Calculated properties

In-doped Zn$_2$SnO$_4$ (P$_{4122}$) with 3.12% of the Zn sites substituted (7.7×10²⁰ cm⁻³), periodically repeated neutral dopants, site with 6 O neighbors and point symmetry 2, r2SCAN lattice constants of the pristine host, no SOC by LAK on r2SCAN geometries (remark: the same calculation in HSE06 missed its lab check; another form is close in energy, and other methods may prefer it) -> calculated ΔE$_g$ on doping (host-like band edges) -0.042 eV
InAs (space group F-43m) doped with 5.6×10²⁰ cm⁻³ Hf occupying 3.12% of the In sublattice, without spin-orbit coupling, r2SCAN+rVV10 cell size and shape kept as before doping, periodically spaced neutral dopants by LAK on r2SCAN geometries (remark: the same calculation in HSE06 missed its lab check; dopant states pin the Fermi level, so the carrier count is an estimate) -> calculated ΔE$_g$ on doping (host-like band edges) 0.168 eV
α-Ga2O3 (R-3c) with W on 3.12% of the Ga sites (1.3×10²¹ cm⁻³), periodic array of neutral dopants, at the undoped r2SCAN lattice, site symmetry 3, no spin-orbit coupling by HSE06 on r2SCAN geometries (remark: not checked against measurements; other states lie between the host-like edges) -> calculated ΔE$_g$ on doping (host-like band edges) 0.121 eV, calculated HOMO–LUMO gap of the doped supercell over the sampled k-points 0.872 eV
4H-SiC (P63mc) with Tl on 2.78% of the C sites (1.3×10²¹ cm⁻³), periodic array of neutral dopants, site beside 4 Si (hexagonal), at the undoped r2SCAN lattice, site symmetry 3m, no spin-orbit coupling by r2SCAN (remark: not checked against measurements; another form is close in energy, and other methods may prefer it) -> calculated ΔE$_g$ on doping (host-like band edges) 0.199 eV
P63mc 4H-SiC with 2.78% S occupancy of the Si sublattice (1.3×10²¹ cm⁻³), neutral dopants in a periodic cell, on a hexagonal site adjacent to 4 C, pure-host r2SCAN lattice, site symmetry m, spin-orbit coupling excluded by LAK on r2SCAN geometries (remark: not checked against measurements; another form is close in energy, and other methods may prefer it; other states lie between the host-like edges) -> calculated ΔE$_g$ on doping (host-like band edges) 0.092 eV
ZnSe (F-43m) with Br on 6.25% of the Se sites (1.4×10²¹ cm⁻³), periodic array of neutral dopants, at the undoped r2SCAN lattice, no spin-orbit coupling by HSE06 on r2SCAN geometries (remark: this method missed its lab check) -> calculated ΔE$_g$ on doping (host-like band edges) -0.088 eV
AlAs (F-43m) with Ge on 6.25% of the As sites (1.4×10²¹ cm⁻³), periodic array of neutral dopants, at the undoped r2SCAN lattice, no spin-orbit coupling by r2SCAN (remark: the same calculation in HSE06 missed its lab check) -> calculated ΔE$_g$ on doping (host-like band edges) -0.203 eV
InP (F-43m) with 6.25% of the In atoms replaced by Sc (1.2×10²¹ cm⁻³), without spin-orbit coupling, r2SCAN+rVV10 cell size and shape kept as before doping, periodically spaced neutral dopants by LAK on r2SCAN geometries (remark: the same calculation in HSE06 missed its lab check) -> calculated ΔE$_g$ on doping (host-like band edges) 0.267 eV